Q: What does RPBE//r2SCAN+rVV10 give for the removal of one surface atom as Mo(g) on molybdenum (100) surface, bare before adsorption, with 5.1 × 10¹⁴ Br atoms/cm² adsorbed (periodic surface cell, 0.79 nm² in area) (remark: not checked against measurements; an upper bound; r2SCAN+rVV10's magnetism here may be an artefact)?
A: The energy of removal at the most favourable site found, using surface ligands where any are needed is 5.94 eV.

Q: What does binary-encounter-Bethe (BEB) theory on G0W0 levels//ωB97X-D3(BJ) give for gaseous Ru(C4H6)(CO) (name: (butadiene)(carbonyl)ruthenium) (remark: not checked against measurements)?
A: The electron-impact ionization rate constant (Maxwellian EEDF, Te = 2 eV) is 1.3e-15 m³/s, the electron-impact ionization rate constant (Maxwellian EEDF, Te = 3 eV) is 7.4e-15 m³/s, the electron-impact ionization rate constant (Maxwellian EEDF, Te = 5 eV) is 3.8e-14 m³/s and the electron-impact ionization rate constant (Maxwellian EEDF, Te = 10 eV) is 1.7e-13 m³/s.

Task: estimate the rev-vdW-DF2//r2SCAN+rVV10 result for the reaction N-H* + AlBr3 → N-AlBr2* + HBr (first ligand exchange) on NH2- and H-covered AlN(10-10), each outermost Al bearing one NH2 and each outermost N one H (slab model with a 0.93 nm² lateral cell) (remark: r2SCAN+rVV10 missed its lab check on barriers).
Answer: ΔE‡ (largest minimum-to-saddle-point energy rise) 0.52 eV and backward barrier, largest climb from a minimum to a saddle 0.59 eV

Task: estimate the HSE result for a W-for-Hf substitution paired with a H interstitial (W_{Hf}–H_{i}) in baddeleyite-type HfO2 (charge 0, spin 1/2, about C1 symmetry, nucleus: Hf with 7 O at 2.04 to 2.25 Å, 3.31 Å from the atom with the most spin) (remark: hardly checked against measurements for such a metal; the isotropic part lacks core polarization).
Answer: ¹⁷⁷Hf A-tensor eigenvalue of smallest magnitude 6.50 MHz, intermediate-magnitude principal value of the ¹⁷⁷Hf hyperfine tensor 6.90 MHz and largest-magnitude principal value of the ¹⁷⁷Hf hyperfine tensor 7.75 MHz

Q: What does PBEsol on HSE06 geometries give for a B-for-Si substitution paired with a N-for-O substitution (B_{Si}–N_{O}) in hafnon (HfSiO4) (charge -1, spin 1/2, about Cs symmetry, nucleus: Hf with 7 O at 2.11 to 2.36 Å and 1 N at 2.24 Å, 2.24 Å from the atom with the most spin)?
A: The atomic spin population (Voronoi partitioning) is -0.006 electrons.

Task: estimate the HISS result for V_O near the interface of amorphous HfO2 deposited on monolayer WS2 (4-coordinate site (bonded to Hf) in a-HfO2, 4.3 Å away from interface 2, electron chemical potential at the single-layer WS2 VBM, O2 molecules as reservoir) (remark: one site in one model; not checked against measurements).
Answer: E_f (q = +1) 3.21 eV and E_f (q = 0) 6.01 eV

Q: What does rev-vdW-DF2//r2SCAN+rVV10 give for the etch step (*Ge)3GeF + H(g) → (*Ge)2GeHF + *Ge• (H• breaking the Ge-Ge back bond) on F-covered Ge(111) with one adatom bound to each topmost Ge (simulation box with 1.25 nm² in-plane area) (remark: not checked against measurements; a structure isn't fully relaxed)?
A: The reaction energy ΔEr (product relative to isolated reactants) is -1.26 eV.

Q: What does HSE06 ΔSCF on r2SCAN+rVV10 geometries give for a surface O atom (bonded to H and 2 Al, and to Ta of the adsorbate; donating 2 H bonds to O; 0.1 Å above the adsorbate-free surface's top heavy atom; one of 2 alike) beside the adsorbed product of the step O-H* + Ta(NtBu)(NEt2)3 → O-Ta(NtBu)(NEt2)2* + HNEt2 on (0001)-oriented α-Al2O3 with its surface hydroxylated to 15.3 bridging OH per nm² (coverage 0.73 × 10¹⁴ cm⁻²) (remark: its lab check passed, but had no case like this; the product may have lower forms)?
A: The O 1s core-level binding energy (CLBE, from the surface's pre-adsorption vacuum level, aligned to one measured peak) is 535.71 eV and the O 1s chemical shift referenced to the substrate's own O 1s line is 1.55 eV.

Task: estimate the DD-PBE0 on HSE06 geometries result for a Hg-for-Si substitution (Hg_{Si}) in beta-Si3N4 (charge +1, spin 3/2, about C1 symmetry, nucleus: Si with 4 N at 1.71 to 1.74 Å, 1.74 Å from the atom with the most spin, the higher in isotropic coupling's size of 2 such) (remark: the ground state is unsure; the isotropic part lacks core polarization).
Answer: ²⁹Si isotropic hyperfine coupling constant 9.77 MHz and axial component b of the ²⁹Si hyperfine tensor (A∥ = a + 2b) -0.13 MHz

Q: What does rev-vdW-DF2//r2SCAN+rVV10 give for the ligand transfer F* + AlCl(CH3)2 → Cl* + AlF(CH3)2, which hands Cl to a top Al atom (originally bonded to 5 F; already with 2 Cl in place of as many F) on five-coordinate site of α-AlF3(01-12) (periodic surface cell, 1.92 nm² in area) (remark: r2SCAN+rVV10 missed its lab check on barriers; a higher saddle may lie on the way; a lower path may exist; other bonds change too; the barrier may be largely the molecule's release from another site; the ligand ends on another atom)?
A: The overall energy barrier, desorption included (largest energy rise from any state to any later state) is 2.45 eV.

Task: estimate the r2SCAN on HSE06 geometries result for a B-for-C substitution paired with a Mg-for-Si substitution (B_{C}–Mg_{Si}) in 4H-SiC (4H polytype, charge -2, spin 1/2, on the quasi-cubic site of C and the quasi-cubic site of Si, about C3v symmetry, nucleus: Si with 4 C at 1.89 to 1.91 Å, 2.89 Å from the atom with the most spin) (remark: the isotropic part lacks core polarization).
Answer: ²⁹Si isotropic hyperfine coupling constant -21.5 MHz and axial component b of the ²⁹Si hyperfine tensor (A∥ = a + 2b) -0.06 MHz

Q: What does HSE give for Zn_Hf near the a-HfO2/a-InGa3Zn2O8 interface (within a-HfO2, 0.9 Å beyond interface 2, first shell of 6 O) (remark: one site in one model; the glass itself may hold the carrier; includes a wider rearrangement of the stack; involves a charge at which the stack's own anions bond to each other; not converged with the cell's size; this method missed its lab check; includes rebonding)?
A: The mass-weighted atomic displacement on charge capture or emission, ΔQ (+2/0) is 21.1 amu^½ Å.

Task: estimate the optB88-vdW//rev-vdW-DF2 result for Si2H6 adsorbed on Ru/Si-terminated CsCl-type RuSi(110) precovered with 12.3 F per nm² (0.97 nm² cell) (remark: the same calculation in rev-vdW-DF2 missed its lab check on clean surfaces; the surface itself rearranges; the layer rearranges into a lower form than its reference; an adsorbed state may be short-lived; it may split as it lands; an adsorbate has partly split; the layer has a lower arrangement that the search missed; may include a further rebuilding of the surface; it binds differently on the clean surface).
Answer: weakening of adsorption relative to the clean surface (positive if weaker) 1.95 eV

Task: estimate the binary-encounter-Bethe (BEB) theory on G0W0 levels//ωB97X-D3(BJ) result for gaseous AlHBr (name: bromohydridoaluminium) (remark: not checked against measurements).
Answer: total ionisation cross section σ_ion for 70 eV electrons 8.24 Å², total ionisation cross section σ_ion for 100 eV electrons 7.49 Å², total ionisation cross section σ_ion for 200 eV electrons 5.39 Å², total ionisation cross section σ_ion for 500 eV electrons 2.94 Å² and total ionisation cross section σ_ion for 1000 eV electrons 1.72 Å²

Task: estimate the rev-vdW-DF2 result for the band of the bend of OH bonded to Si (mixed with the motion of the slab's own bonds; the 3rd highest in wavenumber of 3 such; one mode per cell) at the reacting site before the step O-H* + SiMe3(NMe2) → O-SiMe2(NMe2)* + CH4 on OH-terminated amorphous SiO2 (4.1 OH nm⁻²) (computational cell 1.5 nm² in area) (remark: not checked against measurements; one small patch, and a learned potential made the glass; less sure, as it couples to atoms that were held).
Answer: surface-normal component of the infrared intensity per cell 15 km/mol

Task: estimate the r²SCAN result for a W-for-Hf substitution paired with a H interstitial (W_{Hf}–H_{i}) in ordered Hf0.5Zr0.5O2 in Pc, #7 (spin state with total moment 1 μB for defect charge 0 and 2 μB for defect charge -1, metastable form of the defect at charge -1) (remark: such energies were too low in their lab check).
Answer: Franck-Condon photoionization energy for electron release from charge -1 2.32 eV

Task: estimate the rev-vdW-DF2//r2SCAN+rVV10 result for HBr adsorbed on GaN(10-10) with one OH on each top Ga and one H on each top N (non-dissociative adsorption, θ = 1.01 nm⁻²) (remark: not checked against measurements; at best metastable, as a reacted form is lower in r2SCAN+rVV10).
Answer: energy of adsorption, negative when adsorption is favorable -0.26 eV

Q: What does TASK on r2SCAN geometries give for In-site-doped InSb (F-43m) with 2.3×10²⁰ Zn atoms per cm³ (1.56% of that sublattice) (non-SOC calculation, ordered array of charge-neutral dopants, undoped r2SCAN+rVV10 cell parameters) (remark: not checked against measurements)?
A: The theoretical energy gap of the pure host crystal is 0.421 eV.

Q: What does r²SCAN give for an O atom (bonded to 2 In and 2 Zn; 3.23 Å from the defect) at an O vacancy holding two H (charge 0; as two H on metals; the missing O was bonded to 2 In and 2 Zn; nearest metals In at 2.1 Å, Zn at 2.2 Å, Zn at 2.4 Å, In at 2.8 Å and Zn at 3.0 Å) in In-Zn-O in the amorphous phase (In:Zn at. ratio 1:2) (remark: not checked against measurements; a learned potential made the glass; includes a lasting rearrangement of the glass; with the core hole its sign may differ)?
A: The O 1s BE shift (initial state only) vs. mean O BE of the defect-free film is -0.07 eV and the defect-induced initial-state shift in the O 1s binding energy of the same atom is -0.20 eV.

Q: What does LAK on r2SCAN geometries give for an In atom (bonded to 5 O; 2.99 Å from the defect) at interstitial H (charge -1; as a hydroxyl; nearest metals Zn at 2.6 Å, In at 2.7 Å, In at 3.0 Å, In at 3.1 Å and In at 3.1 Å) in amorphous In-Ga-Zn oxide (In:Ga:Zn = 2:1:1) (remark: such values missed their lab check, which had only other elements; a learned potential made the glass; metals trap two of the electrons, and in HSE06 such forms are almost never as stable as charge +1; includes a lasting rearrangement of the glass)?
A: The ¹¹⁵In C_Q is 138 MHz.

Q: What does ωB97X-V give for the vapor-phase conversion of Ru(C6H6) into RuH(C6H6)(GeH3) via GeH4 oxidative addition?
A: The Hirshfeld atomic charge on ruthenium in reactant 1 is 0.20 e.

Q: What does RPBE//r2SCAN+rVV10 give for the removal of one surface atom as LaF3(g) on rearranged form of fluorinated hexagonal La2O3(0001), with F, after replacing 5.0 O per nm² by 2 F each (1.20 nm² cell) (remark: not checked against measurements; an upper bound)?
A: The energy of removal at the most favourable site found, using surface ligands where any are needed is 2.58 eV.

Task: estimate the HSE06 on r2SCAN geometries result for a Ga atom (bonded to 4 O; 3.53 Å from the defect) at an O vacancy (charge 0; the missing O was bonded to 2 In and 1 Zn; nearest metals In at 1.9 Å, Zn at 2.3 Å, Zn at 2.6 Å, In at 2.7 Å and Zn at 3.2 Å) in amorphous multicomponent oxide with In, Ga and Zn cations in a mole ratio of 2:1:2 (remark: such values missed their lab check; a learned potential made the glass; it may ionize in a larger cell).
Answer: quadrupole interaction constant C_Q of the ⁷¹Ga nucleus 11.2 MHz

Q: What does r2SCAN+rVV10 give for the reaction Br(g) → Br(surface) on rhodium (111) surface, bare before adsorption, with 8.0 × 10¹⁴ Br atoms/cm² adsorbed (periodic surface cell, 0.75 nm² in area) (remark: this method missed its lab check; r2SCAN+rVV10's magnetism here may be an artefact)?
A: The mean energy of reaction for building up this coverage from zero is -3.02 eV.

Q: What does r²SCAN give for an O atom (bonded to 2 In, 1 Ga and 1 Zn; 2.96 Å from the defect) at an O vacancy (charge 0; the missing O was bonded to 4 In; nearest metals In at 1.6 Å, In at 1.9 Å, In at 2.0 Å, In at 2.7 Å and In at 3.6 Å) in amorphous multicomponent oxide with In, Ga and Zn cations in a mole ratio of 4:1:1 (remark: such values missed their lab check; a learned potential made the glass; the sign means little, as η is near 1)?
A: The ¹⁷O C_Q is -1.88 MHz and the EFG asymmetry parameter η is 0.97.

Q: What does HSE06-D3(BJ)//r2SCAN+rVV10 give for the etch step *SbH + HCl(g) → Cl (on 1 Ga) + *SbH-H (HCl splitting its H-Cl bond; once the site has reacted with 1 HCl) on bare GaSb(110) (1.58 nm² cell) (remark: its k-points omit Γ, so the gap may be too wide)?
A: The theoretical E_gap (thin slab, incl. surface states, before reaction) is 1.66 eV, the energy of the highest occupied state of the initial slab, referenced to vacuum is -5.45 eV, the E_LUMO (slab, before reaction, vs. vacuum) is -3.78 eV, the theoretical thin-slab energy gap at the reaction saddle point, taking surface states into account is 1.67 eV and the theoretical electronic band gap of the product-adsorbed thin slab, with surface states included is 1.66 eV.

Q: What does HSE06-D3(BJ)//r2SCAN+rVV10 give for the reaction O-H* + Si2Cl6 → O-Si(SiCl3)Cl2* + HCl (first ligand exchange; SiCl3 = trichlorosilyl) on Si(100)-2×1 saturated with coadsorbed OH and H (one pair per dimer, all OH on one side of the row) (simulation box cross-sectional area: 1.18 nm2) (remark: r2SCAN+rVV10 missed its lab check on barriers; a higher saddle may lie on the way; a lower path may exist)?
A: The energy barrier relative to the adsorbed reactants is 0.50 eV, the transition-state energy relative to the separated reactants is -0.24 eV, the transition-state energy relative to the adsorbed products is 0.68 eV and the overall activation energy (maximum energy increase from any state to any later state, including desorption) is 0.50 eV.

Task: estimate the PW6B95-D3(BJ)//ωB97X-D3(BJ) result for the gas-phase protolysis Rh(hfac)(CO)2 + (CH3)2NNH2 → Rh(CH3N(CH3)NH)(CO)2 + Hhfac (Hhfac: hexafluoroacetylacetone (enol), hfac: hexafluoroacetylacetonate) (remark: the same calculation in ωB97M-V missed its lab check on activation energies; a lower saddle may exist; one step's saddle wasn't found in DFT).
Answer: singlet TS enthalpy at 298 K with respect to the isolated reactants (step 1 of 2) 40.8 kJ mol⁻¹

Task: estimate the RPBE//rev-vdW-DF2 result for the reaction Ru(Me-amd)2(CO)2* + O* → Ru(Me-amd)(CO)2* + CH3NC(CH3)(O)NCH3* on Ru(0001) (Me-amd: N,N'-dimethylacetamidinate) (remark: the saddle is only one stage's, and another may be higher; the barrier may be far too high, as the path may not begin at the reactant's lowest pose; DFT didn't follow the whole path).
Answer: activation energy relative to the separately adsorbed reactants 2.17 eV

Q: What does r²SCAN give for an O atom (bonded to 1 Ga and 2 Zn at 1.80 to 1.94 Å) in Ga-Zn-O in the amorphous phase (Ga:Zn at. ratio 2:1) (melt-quench model no. 6, without defects) (remark: such values missed their lab check; a learned potential made the glass)?
A: The ¹⁷O C_Q is 5.83 MHz and the EFG asymmetry parameter η is 0.53.

Q: What does rev-vdW-DF2//r2SCAN+rVV10 give for Ru(EtCp)2 adsorbed on chlorinated rutile TiO2(110), with 2.6 terminal Cl and 2.6 bridging Cl per nm² (non-dissociative adsorption, θ = 0.87 nm⁻²) (remark: not checked against measurements; its spin isn't that in which it was relaxed; the gap nearly closes, so it's sensitive to the cell and method; depends on the slab's thickness)?
A: The energy of adsorption, negative when adsorption is favorable is -1.03 eV.

Q: What does HSE give for interstitial H near the interface of SiO2 on the polar faces of Al0.25Ga0.75N (3.6 Å into the amorphous SiO2 from interface 1, the metal face, (0001), of Al0.25Ga0.75N against SiO2, bonded to 1 O at charge +1, bonded to 1 Si at charge -1) (remark: one site in one model; the defect moves or rebonds away from this site; not converged with the cell's size; its depth differs with its charge; this method missed its lab check)?
A: The thermodynamic charge-state transition energy (+1/-1) from the valence band top of Al0.25Ga0.75N is 2.96 eV, the EC − Et (+1/-1, Al0.25Ga0.75N) is 0.76 eV, the +1/-1 CTL referenced to the VBM of amorphous SiO2 is 3.97 eV and the separation between the amorphous SiO2 conduction-band edge and the +1/-1 trap level, EC − Et is 3.50 eV.